First-principles data

[r2SCAN] hexagonal Sc4InN3 (P63/mmc, hexagonal), (0001) face (remark: on the Sc side of (0001), nearest to Sc): barrier to splitting gaseous H2 in r2SCAN = 0.169 eV, transition-state energy for splitting H2 in r2SCAN = 0.17 eV
[r2SCAN+U] triclinic Nb4VO12 (P1, triclinic): shear modulus = 57 GPa, Young's modulus = 142 GPa
[r2SCAN] orthorhombic V2Al5Ge5 (Cmcm, orthorhombic): bulk modulus = 105 GPa
[GW (G₀W₀@r2SCAN)] orthorhombic Pb5ZrTi4O15 (Cmm2, orthorhombic), start: r²SCAN: calculated band gap = 3.6 eV
[band alignment in G0W0 (on r2SCAN's bands)] cubic Mg3CdSe4 (P-43m, cubic), (110) face: ionisation energy by G0W0 = 7.65 eV
[r2SCAN] CaMoO3 (Pnma): density = 5.16 g/cm³, cohesive energy = 5.86 eV/atom, states at Fermi level = 0.251 per eV per atom [measured: density 5.171 g/cm³ (perovskite type, X-ray cell volume)]
[r2SCAN] Ba4VN4 (P-1): shear modulus = 18 GPa, Young's modulus = 47 GPa
[r2SCAN+U] tetragonal CsCuF4 (I4/mcm, tetragonal): magnetic moment = 0.0 μB/atom
[r2SCAN+rVV10] full-Heusler MgPd2Sb, (110) face: work function = 4.3 eV
[r2SCAN] triclinic Mn3Fe (P1, triclinic): formation energy = 0.1 eV/atom
[RPBE] kappa-Zr9Mo4B, (10-10) face (remark: on the first side of (10−10), next to Zr): barrier to splitting adsorbed NH3 in RPBE = 0.69 eV, transition-state energy for splitting NH3 in RPBE = -0.105 eV
[r2SCAN+rVV10] monoclinic Rb2Te5 (C2/m, monoclinic), (110) face: semilocal electron affinity = 3.04 eV, semilocal ionisation energy = 3.38 eV